CeMgInBr6 in P-31c by r2SCAN+U → electrons per atom (filled shells, Ce 5d) 1.6, electrons per atom (filled shells, Ce 4f) 1.2, band centre from the valence band top (filled shells, Ce 4f) -0.17 eV, electrons per atom (filled shells, In 5s) 2.0, band centre from the valence band top (filled shells, In 5s) -2.31 eV, electrons per atom (filled shells, In 5p) 0.7
tetragonal AgGa2Sn2 in P4/mbm by r2SCAN → electrons per atom (filled shells, Sn 5s) 1.6, band centre from the Fermi level (filled shells, Sn 5s) -6.41 eV, electrons per atom (filled shells, Sn 5p) 2.2, band centre from the Fermi level (filled shells, Sn 5p) -3.42 eV
triclinic Ag2HgSnI6 in P1 by r2SCAN+rVV10 → electrons per atom (filled shells, Sn 5p) 1.7, electrons per atom (filled shells, I 5p) 5.4, band centre from the valence band top (filled shells, I 5p) -2.16 eV
triclinic C15H11NO3S in P-1 by r2SCAN+rVV10 → electrons per atom (filled shells, N 2p) 3.4, band centre from the valence band top (filled shells, N 2p) -5.67 eV, electrons per atom (filled shells, S 3p) 3.8, band centre from the valence band top (filled shells, S 3p) -2.55 eV
hexagonal Zr9Mo4Pd in P6_3/mmc by r2SCAN → electrons per atom (filled shells, Zr 4d) 3.0, band centre from the Fermi level (filled shells, Zr 4d) -1.53 eV, electrons per atom (filled shells, Mo 4d) 5.3, band centre from the Fermi level (filled shells, Mo 4d) -2.03 eV, electrons per atom (filled shells, Pd 4d) 9.1, band centre from the Fermi level (filled shells, Pd 4d) -4.36 eV
Cs2K2HgAs2 in R-3m by r2SCAN+rVV10 → electrons per atom (filled shells, Cs 5p) 6.0, band centre from the valence band top (filled shells, Cs 5p) -9.46 eV, electrons per atom (filled shells, K 3p) 6.0, band centre from the valence band top (filled shells, K 3p) -14.85 eV, electrons per atom (filled shells, Hg 5d) 9.9, band centre from the valence band top (filled shells, Hg 5d) -7.11 eV
orthorhombic Zr2Be2Tl in Cmmm by r2SCAN → electrons per atom (filled shells, Zr 4d) 2.9, band centre from the Fermi level (filled shells, Zr 4d) -1.50 eV, electrons per atom (filled shells, Tl 6s) 1.2, band centre from the Fermi level (filled shells, Tl 6s) -7.22 eV, electrons per atom (filled shells, Tl 6p) 2.2, band centre from the Fermi level (filled shells, Tl 6p) -2.27 eV
Dy5NiPb3 in P63/mcm by r2SCAN → electrons per atom (filled shells, Pb 6p) 3.1, band centre from the Fermi level (filled shells, Pb 6p) -2.14 eV
tetragonal Cs3Ag2Br6 in I4/mmm by r2SCAN+rVV10 → electrons per atom (filled shells, Cs 5p) 6.0, band centre from the Fermi level (filled shells, Cs 5p) -7.05 eV, electrons per atom (filled shells, Ag 4d) 9.7, band centre from the Fermi level (filled shells, Ag 4d) -3.07 eV, electrons per atom (filled shells, Br 4p) 5.6, band centre from the Fermi level (filled shells, Br 4p) -1.74 eV
shandite-type Rh3Pb2Se2 by r2SCAN → electrons per atom (filled shells, Rh 4d) 8.3, band centre from the Fermi level (filled shells, Rh 4d) -2.49 eV, electrons per atom (filled shells, Pb 6s) 1.7, band centre from the Fermi level (filled shells, Pb 6s) -8.62 eV, electrons per atom (filled shells, Pb 6p) 2.1, band centre from the Fermi level (filled shells, Pb 6p) -3.54 eV
tetragonal Sc2Zn2Ga in P4/mbm by r2SCAN → electrons per atom (filled shells, Sc 3d) 2.0, band centre from the Fermi level (filled shells, Sc 3d) -1.24 eV, electrons per atom (filled shells, Zn 3d) 9.9, band centre from the Fermi level (filled shells, Zn 3d) -7.31 eV, electrons per atom (filled shells, Ga 4s) 1.4, band centre from the Fermi level (filled shells, Ga 4s) -6.48 eV
triclinic C13H17ClN4O in P-1 by r2SCAN+rVV10 → electrons per atom (filled shells, N 2p) 3.5, band centre from the valence band top (filled shells, N 2p) -5.67 eV, electrons per atom (filled shells, Cl 3p) 5.7, band centre from the valence band top (filled shells, Cl 3p) -0.86 eV
rhombohedral Na4BaSb2 in R-3m by r2SCAN+rVV10 → electrons per atom (filled shells, Ba 5p) 6.0, band centre from the valence band top (filled shells, Ba 5p) -13.56 eV, electrons per atom (filled shells, Sb 5s) 1.7, band centre from the valence band top (filled shells, Sb 5s) -7.92 eV, electrons per atom (filled shells, Sb 5p) 4.8, band centre from the valence band top (filled shells, Sb 5p) -1.02 eV
cubic Fe4RhPt in F-43m by r2SCAN → electrons per atom (filled shells, Fe 3d) 6.7, band centre from the Fermi level (filled shells, Fe 3d) -2.65 eV, electrons per atom (filled shells, Rh 4d) 8.4, band centre from the Fermi level (filled shells, Rh 4d) -2.29 eV, electrons per atom (filled shells, Pt 5d) 9.0, band centre from the Fermi level (filled shells, Pt 5d) -3.42 eV
triclinic CaCo3Si4O12 in P1 by r2SCAN+U → electrons per atom (filled shells, Co 3d) 7.2, band centre from the valence band top (filled shells, Co 3d) -2.60 eV, electrons per atom (filled shells, Si 3p) 0.9, band centre from the valence band top (filled shells, Si 3p) -5.61 eV, electrons per atom (filled shells, O 2p) 5.2, band centre from the valence band top (filled shells, O 2p) -3.85 eV
monoclinic CaPtP2 in P2/m by r2SCAN → electrons per atom (filled shells, Pt 5d) 8.9, band centre from the Fermi level (filled shells, Pt 5d) -4.26 eV, electrons per atom (filled shells, P 3p) 3.9, band centre from the Fermi level (filled shells, P 3p) -4.19 eV
triclinic C12H16F4O4 in P-1 by r2SCAN+rVV10 → electrons per atom (filled shells, C 2p) 2.6, band centre from the valence band top (filled shells, C 2p) -4.42 eV, electrons per atom (filled shells, H 1s) 0.7, band centre from the valence band top (filled shells, H 1s) -4.33 eV, electrons per atom (filled shells, O 2p) 4.4, band centre from the valence band top (filled shells, O 2p) -3.11 eV
monoclinic MnMoSe4 in Cm by r2SCAN+rVV10 → electrons per atom (filled shells, Mn 3d) 5.5, band centre from the valence band top (filled shells, Mn 3d) -3.34 eV, electrons per atom (filled shells, Mo 4d) 5.1, band centre from the valence band top (filled shells, Mo 4d) -3.08 eV, electrons per atom (filled shells, Se 4p) 4.3, band centre from the valence band top (filled shells, Se 4p) -3.44 eV
cubic Hf6Zn6N in Fd-3m by r2SCAN → electrons per atom (filled shells, Hf 5d) 3.3, band centre from the Fermi level (filled shells, Hf 5d) -1.90 eV, electrons per atom (filled shells, Zn 3d) 9.9, band centre from the Fermi level (filled shells, Zn 3d) -7.40 eV, electrons per atom (filled shells, N 2p) 4.2, band centre from the Fermi level (filled shells, N 2p) -5.02 eV
cubic K2Pb2O3 in I2_13 by r2SCAN → electrons per atom (filled shells, K 3p) 6.0, band centre from the valence band top (filled shells, K 3p) -13.37 eV, electrons per atom (filled shells, Pb 6s) 1.6, band centre from the valence band top (filled shells, Pb 6s) -6.79 eV, electrons per atom (filled shells, Pb 6p) 1.3, band centre from the valence band top (filled shells, Pb 6p) -2.85 eV
Tl3AlCl6 in Cmc21 by r2SCAN+rVV10 → electrons per atom (filled shells, Tl 6s) 1.9, band centre from the valence band top (filled shells, Tl 6s) -2.87 eV, electrons per atom (filled shells, Tl 6p) 0.7, electrons per atom (filled shells, Al 3p) 1.5, electrons per atom (filled shells, Cl 3p) 5.4, band centre from the valence band top (filled shells, Cl 3p) -2.22 eV
orthorhombic Sc2Se3 (scandium(III) selenide) in Fddd by r2SCAN → electrons per atom (filled shells, Sc 3d) 1.6, electrons per atom (filled shells, Se 4p) 4.7, band centre from the valence band top (filled shells, Se 4p) -2.34 eV
orthorhombic La2HfO5 in Pnma by r2SCAN → electrons per atom (filled shells, O 2p) 4.8, band centre from the valence band top (filled shells, O 2p) -1.48 eV
Cs4PtTe in P4/mmm by r2SCAN → electrons per atom (filled shells, Cs 5p) 6.0, band centre from the valence band top (filled shells, Cs 5p) -9.00 eV, electrons per atom (filled shells, Pt 5d) 9.7, band centre from the valence band top (filled shells, Pt 5d) -0.15 eV, electrons per atom (filled shells, Te 5s) 1.8, band centre from the valence band top (filled shells, Te 5s) -9.23 eV
hexagonal Ti4AuGaN2 in P-6m2 by r2SCAN → electrons per atom (filled shells, Ti 3d) 2.7, band centre from the Fermi level (filled shells, Ti 3d) -2.59 eV, electrons per atom (filled shells, Au 5d) 9.6, band centre from the Fermi level (filled shells, Au 5d) -4.95 eV, electrons per atom (filled shells, Ga 4s) 1.2, band centre from the Fermi level (filled shells, Ga 4s) -6.28 eV
cubic V6GeSb in Pm-3 by r2SCAN → electrons per atom (filled shells, Sb 5s) 1.4, band centre from the Fermi level (filled shells, Sb 5s) -10.94 eV, electrons per atom (filled shells, Sb 5p) 3.7, band centre from the Fermi level (filled shells, Sb 5p) -4.46 eV
orthorhombic Nb12Pd3In in Pmmm by r2SCAN → electrons per atom (filled shells, Nb 4d) 4.2, band centre from the Fermi level (filled shells, Nb 4d) -2.07 eV, electrons per atom (filled shells, Pd 4d) 9.0, band centre from the Fermi level (filled shells, Pd 4d) -4.01 eV, electrons per atom (filled shells, In 5s) 1.0, band centre from the Fermi level (filled shells, In 5s) -6.76 eV
Mg14CoFeO16 in Pmmm by r2SCAN+U → electrons per atom (filled shells, Co 3d) 7.2, band centre from the valence band top (filled shells, Co 3d) -3.38 eV, electrons per atom (filled shells, Fe 3d) 6.2, band centre from the valence band top (filled shells, Fe 3d) -3.38 eV, electrons per atom (filled shells, O 2p) 5.5, band centre from the valence band top (filled shells, O 2p) -3.90 eV
tetragonal La2Sc2Sn2O in I4/mmm by r2SCAN → electrons per atom (filled shells, La 5d) 2.1, band centre from the Fermi level (filled shells, La 5d) -1.95 eV, electrons per atom (filled shells, La 4f) 0.1, band centre from the Fermi level (filled shells, La 4f) -1.45 eV, electrons per atom (filled shells, Sc 3d) 1.7, band centre from the Fermi level (filled shells, Sc 3d) -2.61 eV
triclinic Fe3OF5 in P1 by r2SCAN+U → electrons per atom (filled shells, Fe 3d) 6.0, band centre from the valence band top (filled shells, Fe 3d) -4.54 eV, electrons per atom (filled shells, O 2p) 5.2, band centre from the valence band top (filled shells, O 2p) -3.40 eV, electrons per atom (filled shells, F 2p) 5.7, band centre from the valence band top (filled shells, F 2p) -5.77 eV
monoclinic NaBi2IrO6 in P2_1/c by r2SCAN → electrons per atom (filled shells, O 2p) 4.9, band centre from the valence band top (filled shells, O 2p) -3.61 eV
AgMgGaF6 in P-31c by r2SCAN → electrons per atom (filled shells, F 2p) 5.7, band centre from the valence band top (filled shells, F 2p) -4.30 eV